Within PBEsol on HSE06 geometries, the fluorine-carbon pair (Fᵢ–Cᵢ) in 4H-SiC (4H polytype, charge -2, spin 1/2, about Cs symmetry, nucleus: Si with 4 C at 1.80 to 1.93 Å and 1 F at 1.91 Å, 1.8 Å from the atom with the most spin, mean of 2 alike) (remark: the isotropic part lacks core polarization) is found to have a Si-29 contact hyperfine constant of -32.8 MHz and an A_dip(²⁹Si) (A∥ = A_iso + 2A_dip) of -3.16 MHz.

Within r²SCAN on HSE06 geometries, a substitutional tantalum impurity in Si-I (charge 0, spin 1/2, about D2d symmetry, nucleus: Si with 4 Si at 2.35 to 2.36 Å, 5.98 Å from the atom with the most spin, mean of 8 alike) (remark: the isotropic part lacks core polarization) is found to have a Si-29 contact hyperfine constant of -0.93 MHz and an A_dip(²⁹Si) (A∥ = A_iso + 2A_dip) of -0.38 MHz.

Al on Si's site next to F on O's site in α-quartz SiO2 (space group P3221) (charge +1, spin 1/2, about C1 symmetry, nucleus: Si with 4 O at 1.60 to 1.63 Å, 3.65 Å from the atom with the most spin) was studied in r²SCAN on HSE06 geometries (remark: HSE06, which gave the structure, may spread the hole too far; the isotropic part lacks core polarization), where its Si-29 contact hyperfine constant equals 14.1 MHz and its A_dip(²⁹Si) (A∥ = A_iso + 2A_dip) equals -0.33 MHz.

Within DD-PBE0 on HSE06 geometries, a silicon interstitial in β-Si₃N₄ (charge -1, spin 1/2, about Cs symmetry, nucleus: Si with 1 N at 2.08 Å and 1 Si at 2.28 Å, part of the defect and with the most spin) (remark: the isotropic part lacks core polarization) is found to have a Si-29 contact hyperfine constant of 18.2 MHz and an A_dip(²⁹Si) (A∥ = A_iso + 2A_dip) of -81.3 MHz.

Within DFT-HSE06, Fe on Si's site in Si2N2O (space group Cmc21) (charge 0, spin 2, about C1 symmetry, nucleus: Si with 1 O at 1.62 Å and 3 N at 1.72 to 1.73 Å, 3.14 Å from the atom with the most spin) (remark: the isotropic part lacks core polarization) is found to have a Si-29 contact hyperfine constant of -4.34 MHz and an A_dip(²⁹Si) (A∥ = A_iso + 2A_dip) of -0.69 MHz.